Computed values

Formula	Space group	Functional	Result
AlZnPdRh	No. 99	SOGGA	wavenumber of the lowest-lying optical phonon at the Brillouin zone centre (negative if imaginary) 131.8 cm^-1
MgRb₂H₄	No. 139	DD-RSH-CAM	theoretical band gap 5.72 eV